DFT results

Q: What does vdW-DF3-opt2 give for La2PdN2 in I4/mmm, #139?
A: The volume per atom is 18 Å³ per atom.

Task: estimate the GGA-PBEsol result for NiTeS2 in R-3m.
Answer: C44 -0.32 GPa

Q: What does HSE give for the point defect P_O (site 2 of 2) in orthorhombic perovskite strontium zirconate in Pnma, #62 (doped with 8.33% phosphorus)?
A: The calculated largest gap near EF is 1.315 eV, the calculated energy of the lowest unoccupied state relative to the highest occupied state is 1.315 eV, the cell spin magnetic moment is 1 μB and the highest spin magnetic moment among all atomic sites is 0.529 μB.

Q: What does GGA-PBEsol give for the neutral point defect V_Au (site 3 of 3) in PdAu5In2 in Pbam, #55 (supercell size: 32 atoms)?
A: The electronic DOS in a window of about ±0.4 eV centered on the Fermi energy is 0.364 states/eV per atom.